First-principles data

With r2SCAN, we obtain for monoclinic CuPdS$_2$ (space group P2$_1$/c, No. 14) a ΔH$_f$ of -0.10 eV per atom.
With r²SCAN+rVV10, we obtain for cubic In$_3$GaSb$_4$ (space group P$\bar{4}$3m, No. 215) a ΔH$_f$ of 0.01 eV per atom.
With r²SCAN+rVV10, we obtain for Y5SbTe4 (space group I4/m) a ΔH$_f$ of -1.54 eV per atom.
Calculations on monoclinic SmMoO$_4$F (space group P2$_1$/c, No. 14) with r2SCAN yield a ΔH$_f$ of -3.06 eV per atom.